DFT (PBEsol) run on AlGa2As2Sb [Pmn21], substitutional Ge impurity at the Sb site, 1/4 substitution (remark: doubtful) finished: substitution energy = 0.51 eV